DFT results

When β1-Ni₃Si is calculated with r2SCAN meta-GGA, the average self-force constant of Ni is 185 N/m and the average self-force constant of Si is 131 N/m. When Rb₂Li₂GeO₄ (#2) is calculated with r2SCAN meta-GGA, the average self-force constant of Rb is 45 N/m, the average self-force constant of Li is 87 N/m, the average self-force constant of Ge is 582 N/m and the average self-force constant of O is 199 N/m. When NbFe6Ge6 (P6/mmm) is calculated with r2SCAN meta-GGA, the average self-force constant of Nb is 133 N/m, the average self-force constant of Fe is 175 N/m and the average self-force constant of Ge is 140 N/m. We ran r2SCAN meta-GGA on CsK₂AuO₂ (#62) and found that its average self-force constant of Cs is 40 N/m, its average self-force constant of K is 41 N/m, its average self-force constant of Au is 196 N/m and its average self-force constant of O is 123 N/m.